Computed values

In<sub>2</sub>Zn<sub>2</sub>Na (space group I4/mmm); DFT (LDA) (remark: without LO-TO splitting); highest Γ-point phonon frequency 177 1/cm
Ba2ZrPbO6 (space group P4/mmm); DFT (LDA) (remark: without LO-TO splitting); highest Γ-point phonon frequency 756 1/cm